According to r2SCAN with semicore states, an In atom (bonded to 4 O at 2.03 to 2.13 Å) in amorphous InGaZnO4 of low density (5.24 g/cm³) (defect-free, quenched sample 2) (remark: such values missed their lab check, which had only other elements; a learned potential made the glass) has a ¹¹⁵In quadrupolar coupling constant C_Q of 236 MHz.